Calculated properties

MgAu2Al (Fm-3m, no. 225)
functional: DFT (PBEsol)
electron-phonon resistivity at 300 K: 10 μΩ·cm

Zr4SnPN2 (P-6m2, no. 187)
functional: r2SCAN meta-GGA
electron-phonon resistivity at 300 K: 24 μΩ·cm